According to r2SCAN+rVV10, the reaction WF5* → WF4* + F* (further dissociation; following WF6 → WF5* + F*; the grafted W is bonded to three Ir of the surface) on adsorbate-free Ir(111) (1.02 nm² simulation cell) (remark: not checked against measurements) has an activation energy from the start of the reaction path of 0.25 eV and a backward reaction barrier of 0.06 eV.
At the ωB97M-V//r2SCAN+rVV10 with a CCSD(T) cluster correction level, the ligand transfer F* + SiCl4 → Cl* + SiFCl3, which hands Cl to a top Si atom (originally bonded to 3 O and 1 F) on α-cristobalite SiO₂(101) at a surface fluorine density of 4.9 nm⁻² (in-plane supercell area: 1.63 nm2) (remark: r2SCAN+rVV10 missed its lab check on barriers) shows an activation barrier relative to the adsorbed state of 2.33 eV, a transition-state energy vs. reactants at infinite separation of 1.96 eV, a barrier for the reverse step, starting from the adsorbed products of 2.35 eV and a max_(i<j) (Ej − Ei) along the reaction path, including desorption of 2.33 eV.
According to RPBE//r2SCAN+rVV10, the etch step (*Si)2SiF2 → the surface without it + SiF2(g) (SiF2 leaving; once the site has reacted with 1 F2) on Si(100)-(2×1), with one F on each dimer atom (1.18 nm² cell) (remark: r2SCAN+rVV10 missed its lab check on barriers; the saddle may be that of another motion) has an activation barrier of 2.19 eV, a barrier for the reverse step, starting from the adsorbed products of 0.11 eV and a max_(i<j) (Ej − Ei) along the reaction path, including desorption of 2.19 eV.
At the rev-vdW-DF2//r2SCAN+rVV10 level, the reaction Zr(NMe2)4 → Zr(NMe2)3* + NMe2* (Zr(NMe2)4 = tetrakis(dimethylamido)zirconium) on bare ruthenium(0001) (1.01 nm² periodic slab model) (remark: r2SCAN+rVV10 missed its lab check on barriers; crowded by its periodic images) shows an activation energy from the adsorbed state of 0.65 eV and an ETS − E(separated reactants) of -2.71 eV.
According to RPBE//r2SCAN+rVV10, the reaction aniline → NHPh* + H* (by N-H scission, with the H going to the surface's N) on bare (100) face of TiN (1.16 nm² periodic slab model) (remark: r2SCAN+rVV10 missed its lab check on barriers) has an activation energy from the adsorbed state of 1.02 eV and an ETS − E(separated reactants) of 1.20 eV.
According to HSE06-D3(BJ)//r2SCAN+rVV10 with a ωB97M-V cluster correction, the reaction H* + H* → H2(g) (recombinative desorption) at the two atoms of one dimer (Ge-H and Ge-H) on H-covered Ge(001)-2×1, strained by +1.5% in its plane (2.64 nm² cell) (remark: r2SCAN+rVV10 missed its lab check on barriers) has an activation barrier of 2.49 eV and a ΔE‡_rev (adsorbed products) of 1.06 eV.
According to RPBE//r2SCAN+rVV10, the reaction O-H* + InMe3 → O-InMe2* + CH4 (first ligand exchange) on hydroxylated monoclinic HfO2(001), with 7.6 bridging OH per nm² (computational cell spanning 1.06 nm^2) (remark: r2SCAN+rVV10 missed its lab check on barriers) has an energy barrier relative to the adsorbed reactants of 0.58 eV, a relative energy of the TS (separated reactants = 0) of 0.77 eV, a ΔE‡_rev (adsorbed products → TS) of 1.62 eV and an effective activation barrier E_eff (maximum height of any state above any preceding state, desorption included) of 0.77 eV.
At the r2SCAN+rVV10 level, the reaction C-H* + MoO2Cl2 → C-MoO2Cl* + HCl (ligand exchange on a hydrogen-ended surface) on diamond(111), with one H on each top C atom (0.88 nm² simulation cell) (remark: not checked against measurements) shows an activation barrier relative to the adsorbed state of 3.64 eV, a saddle-point energy relative to the separated reactants of 3.23 eV, a ΔE‡_rev (adsorbed products) of 1.90 eV and a ΔE‡_overall, largest rise from any state to a subsequent one, desorption step included of 3.64 eV.
At the RPBE//r2SCAN+rVV10 level, the reaction N-AlCl2* + NH3 → N-AlCl(NH2)* + HCl (co-reactant's ligand exchange; following N-H* + AlCl3 → N-AlCl2* + HCl; the grafted Al is bonded to one N and two NH2 of the surface) on AlN(101̄0) fully covered by NH₂ on the top Al sites and H on the top N sites, one per site (0.93 nm² simulation cell) (remark: r2SCAN+rVV10 missed its lab check on barriers; a higher saddle may lie on the way) shows an activation barrier relative to the adsorbed state of 0.85 eV, a saddle-point energy relative to the separated reactants of 0.87 eV, an Ea,rev (from an intermediate) of 0.61 eV and a ΔE‡_overall, largest rise from any state to a subsequent one, desorption step included of 1.03 eV.
At the optB88-vdW//r2SCAN+rVV10 level, the reaction Ru(acac)2(CO)2 → Ru(acac)(CO)2* + acac* (Ru(acac)2(CO)2 = bis(acetylacetonato)dicarbonylruthenium) on amorphous Ta2O5 with 4.7 OH per nm² (1.27 nm² cell) (remark: r2SCAN+rVV10 missed its lab check on barriers; crowded by its periodic images; from a constrained structure, not a true saddle; one patch of a glass that a learned potential made; the slab has a lower form) shows an activation energy from the adsorbed state of 2.05 eV.
According to optB88-vdW//r2SCAN+rVV10, the reaction NH2* + aniline → NHPh* + NH3 on amorphous Si₃N₄, surface groups: 4.3 NH₂/nm² + 4.3 NH/nm² (1.16 nm² periodic slab model) (remark: r2SCAN+rVV10 missed its lab check on barriers; its edge-sharing tetrahedra may be unusually reactive; one patch of a glass that a learned potential made; the adsorbed and transition states count from slightly different forms of the surface; the slab has a lower form) has an activation energy from the adsorbed state of 1.77 eV.
At the r2SCAN+rVV10 level, the etch step F2(g) → F (on a further Ge) + F (on its neighbour Ge and a further Ge), with the surface's Ge-Ge parted (the first reaction of F2 near the Si-Ge back bond of (*Ge)2SiF2; once the site has reacted with 1 F2) on 2×1-reconstructed Si₀.₅Ge₀.₅(100) surface, one F per dimer atom (at a site where one Ge atom starts bonded to Si at 2.37, Ge at 2.43, Ge at 2.44, Ge at 2.44 Å, 1.22 nm² cell) (remark: this method missed its lab check on barriers; another bond may react more easily; one random arrangement of the alloy) shows an activation barrier relative to the adsorbed state of 0.05 eV, a transition-state energy vs. reactants at infinite separation of -0.19 eV, a backward reaction barrier of 4.49 eV and an effective activation energy Ea,eff (largest uphill climb from any state to a later one) of 0.05 eV.
At the rev-vdW-DF2//r2SCAN+rVV10 level, the reaction OH* + CF3COOH → O2CCF3* + H2O (surface group's replacement) on hydroxylated MgO(111) with 13.1 μ-OH per nm² (0.91 nm² simulation cell) (remark: not checked against measurements; a barrierless path may exist; a higher saddle may lie on the way; a lower path may exist; the saddle covers only a later part of the step; the saddle may be that of another motion) shows an activation energy from the start of the reaction path of 0.85 eV, a saddle-point energy relative to the separated reactants of -0.33 eV and an Ea,rev (from an intermediate) of 0.88 eV.
According to r2SCAN+rVV10, the reaction C2H2(g) → C2H2* (addition to dangling bonds; one C atom bonds to each site) at an atom of a step's edge and a top atom bonded to it (bare Si and bare C) on otherwise H-passivated 4H-SiC(0001̄) surface with bilayer-high steps (2.62 nm² simulation cell) (remark: this method missed its lab check on barriers) has an activation barrier relative to the adsorbed state of 0.16 eV, a saddle-point energy relative to the separated reactants of -0.22 eV, a backward reaction barrier of 2.60 eV and a maximum uphill energy along the reaction pathway, from any state to any later one of 0.16 eV.
According to RPBE//r2SCAN+rVV10, the reaction SiMe3Cl → SiMe3* + Cl* (SiMe3Cl = chlorotrimethylsilane) on bare Mo(110) (1.12 nm² cell) (remark: r2SCAN+rVV10 missed its lab check on barriers) has an activation energy from the adsorbed state of 0.66 eV and an ETS − E(separated reactants) of 0.86 eV.
According to rev-vdW-DF2//r2SCAN+rVV10, the reaction C4H10O3P* + H* → BuPO3H2 at a full inhibitor layer of butylphosphonic acid (bound by BuPO3H2 + OH* → PC4H10O3* + H2O; 5.4 per nm²) on amorphous Al2O3 with 7.2 OH per nm² (1.11 nm² cell) (remark: r2SCAN+rVV10 missed its lab check on layers' densities and losses; a higher saddle may lie on the way; one patch of a glass that a learned potential made; the slab has a lower form) has an activation energy of 1.09 eV.
At the rev-vdW-DF2 on r2SCAN+rVV10 geometries level, the reaction Si-H + H2O → Si-OH + H2 of one molecule with one Si-H bond in hydrogenated amorphous silicon carbonitride (SiCN:H) with 39% H (modelled as Si36N22C28H54) (at the bond with the lowest transition state found) (remark: barely checked against measurements; the glass is a bond-switching model; probably about 0.2 eV too low, to judge by coupled cluster on molecules) shows an activation barrier ΔE‡ referenced to the molecule's most stable precursor state at the bond of 1.48 eV.
At the RPBE//r2SCAN+rVV10 level, the etch step CHF3(g) → CHF2 (on 1 O and 1 Ti) + F (on 1 Ti) (CHF3 breaking its C-F bond) on adsorbate-free anatase TiO₂(101) (in-plane supercell area: 1.16 nm2) (remark: not checked against measurements) shows an activation barrier relative to the adsorbed state of 1.84 eV, a transition-state energy vs. reactants at infinite separation of 1.97 eV, a backward reaction barrier of 2.41 eV and an effective activation energy Ea,eff (largest uphill climb from any state to a later one) of 1.97 eV.